{"compound": "Nb6ReRh", "space_group": "Pm-3", "method": "anisotropic Eliashberg theory in PBEsol", "superconducting critical temperature T_c (anisotropic Migdal–Eliashberg) [K]": 4.5}
{"compound": "NaSc(SO4)2", "space_group": "R3", "method": "r²SCAN+rVV10", "min ω_opt(Γ) [cm⁻¹]": 34, "ω_max(Γ) with LO–TO splitting [cm⁻¹]": 1354}
{"compound": "BaS2O7", "space_group": "C2", "method": "r²SCAN", "remark": "without LO-TO splitting", "top zone-centre optical mode [cm⁻¹]": 1309}
{"compound": "TbTaRu2", "space_group": "Fm-3m", "system": "temperature: 300", "method": "scattering in proportion to the density of states in r²SCAN with spin-orbit coupling", "undoped Seebeck coefficient at room temperature (scattering rate proportional to the DOS) [μV K⁻¹]": -4}
{"compound": "NiMnO2", "space_group": "R-3m", "method": "r²SCAN+U", "formation energy per atom [eV/atom]": -1.60}
{"compound": "Sc2Ge2O7", "space_group": "I-42d", "method": "r²SCAN", "remark": "without LO-TO splitting", "top zone-centre optical mode [cm⁻¹]": 841}
{"compound": "LiVO3", "space_group": "C2/m", "method": "HSE06, on the structure from r²SCAN+rVV10, of the electrons alone, at long wavelengths", "index of refraction calculated with HSE06": 1.991, "optical birefringence from the HSE06 hybrid functional": 0.362}
{"compound": "Sr3(AsO4)2", "space_group": "R-3m", "method": "r²SCAN", "remark": "without LO-TO splitting", "top zone-centre optical mode [cm⁻¹]": 876}
{"compound": "Sr3SnTe4", "space_group": "Cm", "method": "r²SCAN+rVV10", "mean atomic volume [A^3/atom]": 36.2}
{"compound": "CsNbMoO6", "space_group": "Imma", "method": "DD-r²SCANH with spin-orbit coupling", "calculated VBM–CBM gap [eV]": 3.85}
{"compound": "Sr2(TeO3)Br2", "space_group": "P1", "method": "r²SCAN, static, by perturbation theory", "powder d_eff in the static limit [pm/V]": 2.12, "zero-frequency NLO coefficient d for co-polarized fields, maximized over direction [pm/V]": 3.30}
{"compound": "Ni2MnGeO6", "space_group": "R3", "method": "r²SCAN+U", "maximum atomic magnetic moment μ_max [Bohr magnetons]": 2.56, "net magnetization [T]": 0.12, "magnetic energy difference ΔE = E_other − E_FM (lowest-energy other order) [meV per magnetic atom]": -42}